DFT results

| compound | symmetry | case | theory | remark | result |
|---|---|---|---|---|---|
| IrRu (11-20) surface | R-3m | 6.7 Å film | PBEsol | - | density of states within about 0.2 eV of the Fermi level 1.346 states/eV per atom |
| Ga | Cmce | (001) surface, 6.7 Å film | PBEsol | doubtful | density of states within about 0.2 eV of the Fermi level 0.354 states/eV per atom |
| CuSnO2 | P4mm | sheet, 3 layers | LDA+U | doubtful | density of states within about 0.2 eV of the Fermi level 0.425 states/eV per atom |
| Pt2Ge3 (100) surface | Pnma | 8.2 Å film | PBE | - | density of states within about 0.2 eV of the Fermi level 0.589 states/eV per atom |
| ZrN | - | (10-10)-oriented film, about 8 Å thick, with Ti for the outermost Zr | PBEsol | - | density of states within about 0.2 eV of the Fermi level 0.373 states/eV per atom |
| tetrataenite (FeNi) | - | (110) face, 5.2 Å film | PBEsol | - | density of states within about 0.2 eV of the Fermi level 0.966 states/eV per atom; spin polarisation near the Fermi level -66.23 %; largest spin moment on one atom 2.902 μB |
| ZrSeTe | P3m1 | - | optB86b-vdW | - | density of states within about 0.2 eV of the Fermi level 0.260 states/eV per atom; mean Fermi velocity 4.236 10⁵ m/s |
| CuSr2O4 (001) surface | I4/mmm | 6.2 Å film | PBE+D3(BJ) | doubtful | density of states within about 0.2 eV of the Fermi level 0.430 states/eV per atom |
| Al | Fm-3m | (111) surface, 7.0 Å film | PBE | doubtful | density of states within about 0.2 eV of the Fermi level 0.338 states/eV per atom |
| PdNi | R-3m | (11-20) surface, 8.0 Å film | LDA | - | density of states within about 0.2 eV of the Fermi level 1.676 states/eV per atom; spin polarisation near the Fermi level -76.59 %; largest spin moment on one atom 0.902 μB |
| WTaGe4 (100) surface | Cmmm | 9.4 Å film | WC | - | density of states within about 0.2 eV of the Fermi level 0.620 states/eV per atom |
| Al2LaGe2 | P-3m1 | - | LDA | - | density of states within about 0.2 eV of the Fermi level 0.369 states/eV per atom |
| ScS | - | (110)-oriented film, about 9 Å thick | r2SCAN | - | density of states within about 0.2 eV of the Fermi level 0.696 states/eV per atom |
| Cu2Pt | I4/mmm | - | r2SCAN | - | density of states within about 0.2 eV of the Fermi level 0.343 states/eV per atom; mean Fermi velocity 8.591 10⁵ m/s |
| In2PtSr (001) surface | Cmcm | 4.0 Å film | PBEsol | doubtful | density of states within about 0.2 eV of the Fermi level 1.135 states/eV per atom |
| MoNaO2 (11-20) surface | R-3m | 4.2 Å film | RPBE | - | density of states within about 0.2 eV of the Fermi level 0.593 states/eV per atom |
| Ru | - | - | PBEsol | - | density of states within about 0.2 eV of the Fermi level 0.795 states/eV per atom |
| Ni2KSe2 | I4/mmm | - | r2SCAN | - | density of states within about 0.2 eV of the Fermi level 1.047 states/eV per atom |
| NiIrSi2 (010) surface | Pmc21 | 12.0 Å film | PBE | - | density of states within about 0.2 eV of the Fermi level 0.359 states/eV per atom |
| hexagonal Pt2Si (10-10) surface | - | 16.9 Å film | r2SCAN | - | density of states within about 0.2 eV of the Fermi level 0.217 states/eV per atom |
| HfTe2 | P-3m1 | 2D sheet, 1 layer | r2SCAN | - | density of states within about 0.2 eV of the Fermi level 0.230 states/eV per atom |
| Sn2Si3CGe4 (010) surface | Imm2 | 7.9 Å film | r2SCAN | - | density of states within about 0.2 eV of the Fermi level 0.345 states/eV per atom |
| NbTaO2S2 | Cm | 2D sheet, 2 layers | PBE+D3(BJ) | - | density of states within about 0.2 eV of the Fermi level 0.404 states/eV per atom |
| MnFe3 | P-6m2 | (11-20) surface, 3.7 Å film | LDA | doubtful | density of states within about 0.2 eV of the Fermi level 1.644 states/eV per atom |